First-principles data

amorphous Mo2C with one Mo atom replaced by Si (averaged over sites) was studied in PBEsol on r²SCAN geometries (remark: not checked against measurements; a learned potential made the glass; sites were chosen for an easy hop of the host's atom), where its hopping barrier to a neighbouring vacant Mo site equals 0.66 eV.